Computed values

At the DFT-r2SCAN level, NbCu3Se3S (R3m, No. 160) shows a cell length a of 7.883 angstrom, a unit-cell parameter c of 9.881 angstrom, a calculated density of 5.176 g/cm^3, an avg. NN distance rNN of 2.366 angstrom, a distance from copper to the closest atom in its first coordination shell of 2.321 angstrom and a d_max from Cu to its first coordination shell of 2.474 angstrom.